Simulation summary

With LAK on r2SCAN geometries, we obtain for an O atom (bonded to 2 Ga and 1 Zn; 2.70 Å from the defect) at interstitial H (charge -1; as a hydroxyl; nearest metals Zn at 2.4 Å, Ga at 2.4 Å, Ga at 2.4 Å, Ga at 2.5 Å and Ga at 2.7 Å) in amorphous oxide with a metal composition of In:Ga:Zn = 1:4:1 (remark: such values missed their lab check; a learned potential made the glass; metals trap two of the electrons, and in HSE06 such forms are almost never as stable as charge +1; includes a lasting rearrangement of the glass) a ¹⁷O quadrupolar coupling constant C_Q of 5.02 MHz.